formula & method & result \\
\hline
SiO₂(0.4 nm)/HfO₂(2.6 nm)/WC heterostructure whose capping and oxygen planes respectively contain 1 Y and 2 N atoms & PBEsol & interface separation work (W_sep) 6.86 J m-2 \\
SiO₂(0.7 nm)/HfO₂(1.8 nm)/TaC heterostructure whose capping and oxygen planes respectively contain 1 Ti and 2 N atoms & PBE & interface separation work (W_sep) 5.55 J m-2 \\
TiN on 2.1 nm HfO2 and 0.5 nm SiO2, oxygen plane with 2 N, contact plane with 4 Hf, second plane with 2 vacant & PBEsol rigid separation & interface separation work (W_sep) 6.13 J m-2 \\
Zr3Si5 on Si, 1/3 Al in plane 1, doped to 2.5 × 10²⁰ cm⁻³ & PBEsol & interface separation work (W_sep) 2.67 J m-2; Fermi-level penetration into the slab's own bands 0.00 eV \\
type-A epitaxial CoSi₂ on 3 × 10²⁰ cm⁻³ doped Si & PBE & interface separation work (W_sep) 2.58 J m-2 \\